Calculated properties

[r2SCAN+rVV10] (10-14) facet of MgCl2, reaction Mg* + 2 Cl* + Hacnac(g) → Mg vacancy + MgCl(acnac)(g) + HCl(g) (acnac = 4-iminopent-2-en-2-olate) at a top Mg atom (originally bonded to 5 Cl), 1.56 nm² cell (remark: this method missed its lab check on which materials etch): overall reaction energy per removed atom = 2.92 eV